crystal & space group & functional & E_form [eV/atom] \\
\hline
FeIrMnSn & No. 47 & PBEsol & 0.00 \\